Calculations on α-cobalt (0001) [P6₃/mmc, No. 194] with the study of adsorption in BEEF-vdW (on RPBE's structures) yield a BEEF-vdW ensemble uncertainty in the O adsorption energy of 0.20 eV. Calculations on TaMnPd₆ [P4/mmm, No. 123] with r²SCAN (remark: the magnetic order is undecided) yield a net magnetic moment μ of 0.58 μB/atom. Calculations on MgIn₃Ru₄O₁₆ [P2, No. 3] with r²SCAN yield a max. atomic moment of 1.29 μB, a magnetization of 0.00 T, a modulus of the electron spin polarization P(E_F) of 0.00 % and a magnetic energy difference ΔE = E_other − E_FM (lowest-energy other order) of -57 meV per magnetic atom. With optB86b-vdW, we obtain for the (001) surface of HfTaSe [P4/nmm] a surface formation energy of 0.27 J/m2. Calculations on Al₇SbTe₁₆O₄₄ [P1, No. 1] with r²SCANh yield a computed minimum direct energy gap of 3.46 eV and a volumetric mass density of 5.15 g/cm³. Calculations on Sc₆F [P3̄1m, No. 162] with r²SCAN (remark: the magnetic order is undecided) yield a max. atomic moment of 0.15 μB, a magnetization of 0.19 T, a modulus of the electron spin polarization P(E_F) of 38 % and a magnetic energy difference ΔE = E_other − E_FM (lowest-energy other order) of 0.0 meV per magnetic atom. With r²SCAN, we obtain for rock salt hafnium monoboride [Fm3̄m, No. 225] (no spin) an atomic volume of 14.1 Å³/atom. With HSE, we obtain for CaAl(HAsO₄)(AsO₄)·2H₂O [P2₁, No. 4] a computed bandgap energy of 5.86 eV. Calculations on a dilute Be impurity in CoNi₃Si₈ [Pm3̄m, No. 221] with r²SCAN yield an E_sol(Be) of -0.51 eV, a ΔH_sol(Be) at saturation of -0.25 eV and a Be solute misfit volume ΔV of -3.8 Å³. Calculations on MnAl₇Ru₈O₃₂ [P1̄, No. 2] with r²SCAN yield an atomic volume of 9.8 Å³/atom. Calculations on a dilute Cd impurity in Co₂₁Sn₂B₆ [Fm3̄m, No. 225] with r²SCAN yield an E_sol(Cd) of 1.00 eV, a ΔH_sol(Cd) at saturation of 1.00 eV and a Cd solute misfit volume ΔV of 7.2 Å³. With r²SCAN, we obtain for BaPd₃Ag₂ [P6/mmm, No. 191] a volumetric mass density of 9.10 g/cm³, a decomposition energy (negative if stable) of 4 meV/atom, a cohesive energy per atom of 3.72 eV per atom and a total DOS at the Fermi energy of 0.33 per eV per atom.